Calculated properties

Task: estimate the r2SCAN result for hexagonal CaCdSn (No. 189).
Answer: volume 26.5 Å³/atom